crystal, space group, theory, result, experimental value
epsilon-tantalum nitride, "P-62m, hexagonal", r²SCAN, density 14.25 g/cm³; energy above competing phases -108 meV/atom; cohesive energy 7.73 eV/atom; states at Fermi level 0.08 per eV per atom, "density = 14.3 g/cm³ (ε, hexagonal), cohesive energy = 7.8 eV per atom (hexagonal, atomization enthalpy at 298 K, thermochemical cycle)"
MgPb5, "R-3c, rhombohedral", r²SCAN, density 9.89 g/cm³; energy above competing phases 58 meV/atom; cohesive energy 2.62 eV/atom; states at Fermi level 0.51 per eV per atom, -
CsZnBrCl3, "P1, triclinic", r²SCAN, density 2.97 g/cm³; energy above competing phases 22 meV/atom; cohesive energy 2.69 eV/atom, -
antimony trioxide, "P321, trigonal", r²SCAN+rVV10, density 4.41 g/cm³; cohesive energy 4.13 eV/atom, "Sb2O3 (phase not stated): density = 5.67 g/cm³ (printed as specific gravity), cohesive energy = 4.14 eV per atom (heats of formation)"